Calculated properties

HLE17 predicts that tetragonal ordered Hf$_2$Ni$_2$Al$_{0.5}$Ga$_{0.5}$Sb (#82) (remark: doubtful: the gap is so narrow that the bands may be inverted) has a m$_h$* (harmonic average over directions) of 0.817 m_e. DFT-r2SCAN predicts that tetragonal Ba$_2$Ca$_3$Bi$_2$O$_2$ (#115) has a m$_h$* (harmonic average over directions) of 0.251 m_e and a maximum phonon frequency at Γ (simulation cell) of 427.6 1/cm. DFT-r2SCAN gives cubic HfAuAl (#216) a m$_h$* (harmonic average over directions) of 0.940 m_e. TASK gives triclinic K$_6$B$_2$Sb$_3$As (#1) a m$_h$* (harmonic average over directions) of 1.008 m_e. DFT-r2SCAN predicts that cubic BeO$_2$ (#205) (remark: doubtful) has a m$_h$* (harmonic average over directions) of 1.087 m_e. DFT-r2SCAN gives rhombohedral K$_2$H$_6$GeO$_6$ (#148) (remark: doubtful) a m$_h$* (harmonic average over directions) of 5.181 m_e. HLE16 predicts that Zn2SnGeAs4 (I-4) has a m$_h$* (harmonic average over directions) of 0.121 m_e. DFT-PBEsol gives rhombohedral CsRbCdSnCl$_6$ (#146) a m$_h$* (harmonic average over directions) of 0.648 m_e. r²SCAN+rVV10 predicts that SnZrSiGeO7 (P1) (remark: doubtful) has a m$_h$* (harmonic average over directions) of 2.107 m_e. AK13 predicts that trigonal Ti$_3$Si$_5$C$_8$ (#156) has a m$_h$* (harmonic average over directions) of 0.684 m_e. DFT-r2SCAN predicts that Zn6S2Te3Se (P1) has a m$_h$* (harmonic average over directions) of 0.324 m_e, a maximum phonon frequency at Γ (simulation cell) of 300.0 1/cm and a Zn$_3$SSe$_2$–Zn$_3$STe$_2$ mixing energy (Cc endmembers as reference) of 7.964 meV/atom. DFT-HSE06 gives rhombohedral NaGaIn$_2$Cl$_6$ (#148) (remark: doubtful) a m$_h$* (harmonic average over directions) of 1.301 m_e. DFT-r2SCAN predicts that Li2ZnBr4 (I-4) (remark: doubtful) has a m$_h$* (harmonic average over directions) of 1.139 m_e. DFT-r2SCAN predicts that rhombohedral ordered Mg$_{0.2}$Zn$_{0.8}$Se (#160) has a m$_h$* (harmonic average over directions) of 0.347 m_e. DFT-r2SCAN gives hexagonal ordered Ba$_{2.5}$Sr$_{0.5}$BPO$_3$ (#187) (remark: doubtful) a m$_h$* (harmonic average over directions) of 0.907 m_e. DFT-PBEsol predicts that Fr2KLaI6 (Fm-3m) (remark: doubtful) has a m$_h$* (harmonic average over directions) of 1.307 m_e. DFT-r2SCAN gives monoclinic ordered Hg$_{0.5}$Zn$_{0.5}$Se$_{0.25}$S$_{0.75}$ (#5) a m$_h$* (harmonic average over directions) of 0.222 m_e, a maximum phonon frequency at Γ (simulation cell) of 309.4 1/cm and a HgZnS$_2$–HgZnSe$_2$ mixing energy (I$\bar{4}$2d endmembers as reference) of 3.526 meV/atom. DFT-r2SCAN predicts that monoclinic ordered Sr$_{0.5}$Ca$_{0.5}$O$_2$ (#13) has a m$_h$* (harmonic average over directions) of 1.590 m_e, a maximum phonon frequency at Γ (simulation cell) of 888.1 1/cm and a SrO$_2$–CaO$_2$ mixing energy (C2/c endmembers as reference) of 13.74 meV/atom. mBJ predicts that AgSnP (R3m) has a m$_h$* (harmonic average over directions) of 0.429 m_e. DFT-r2SCAN predicts that Ca2AgAlTe4 (I-42m) has a m$_h$* (harmonic average over directions) of 2.176 m_e. DFT-PBEsol gives CdHg2Zn2S5 (Imm2) a m$_h$* (harmonic average over directions) of 0.198 m_e, a shear modulus (VRH average) of 21.74 GPa, a VRH Young's modulus of 58.87 GPa, a Voigt-Reuss-Hill Poisson ratio ν$_{VRH}$ of 0.354 and a longitudinal sound speed in the polycrystalline material of 4.033 km/s. DFT-r2SCAN gives Al5P2Sb3 (I-4m2) a m$_h$* (harmonic average over directions) of 0.253 m_e. DFT (LDA) predicts that K2TlInO4 (P2/m) (remark: doubtful) has a m$_h$* (harmonic average over directions) of 1.325 m_e. mBJ predicts that monoclinic LuScIn$_2$N$_4$ (#10) has a m$_h$* (harmonic average over directions) of 0.502 m_e.